Compound	Case	Functional	Remark	Result
bare Cu(111)	ordered monolayer of the phosphonic acid C10H6F17O3P (R-PO(OH)2 → RPO3* + H2, R = 1H,1H,2H,2H-perfluorodecyl)	BEEF-vdW on rev-vdW-DF2 geometries	not checked against measurements; a small difference, which magnifies errors	ΔE per added molecule (2.60 → 3.04 molecules/nm², ΔE < 0 favorable) -1.8 eV; ΔE per added molecule (3.04 → 3.64 molecules/nm², ΔE < 0 favorable) -1.1 eV
amorphous HfO2 with 6.7×10¹⁴ OH/cm²	inhibitor layer of acetylacetone (enol) (bound by Hacac + OH* → C5H7O2* + H2O), cell footprint 1.19 nm²	ωB97M-V//r2SCAN+rVV10	r2SCAN+rVV10 missed its lab check on layers' densities and losses; one patch of a glass that a learned potential made	differential adsorption reaction energy per molecule, 0 → 0.8 molecules/nm² (negative = exothermic) -0.79 eV; differential adsorption reaction energy per molecule, 0.8 → 1.7 molecules/nm² (negative = exothermic) -0.77 eV; differential adsorption reaction energy per molecule, 1.7 → 2.5 molecules/nm² (negative = exothermic) -0.81 eV; differential adsorption reaction energy per molecule, 2.5 → 3.3 molecules/nm² (negative = exothermic) -0.55 eV; differential adsorption reaction energy per molecule, 3.3 → 4.2 molecules/nm² (negative = exothermic) 0.38 eV
α-cristobalite SiO2(101) with 4.9 Cl per nm²	inhibitor layer of aniline (bound by aniline + Cl* → C6H6N* + HCl), 1.63 nm² cell	rev-vdW-DF2//r2SCAN+rVV10	r2SCAN+rVV10 missed its lab check on layers' densities and losses; this layer may not form	differential adsorption reaction energy per molecule, 3.7 → 4.3 molecules/nm² (negative = exothermic) -0.06 eV; differential adsorption reaction energy per molecule, 4.3 → 4.9 molecules/nm² (negative = exothermic) -0.06 eV